Within HSE06, ordered Pb3Sn2S3Te1.5Se0.5 (space group Cm, No. 8) (remark: doubtful: it includes the strain energy of another functional's geometry) is found to have an energy relative to the composition-weighted average of Pb3Sn2S3Se2 and Pb3Sn2S3Te2 in their R3m forms of 2.812 meV atom⁻¹.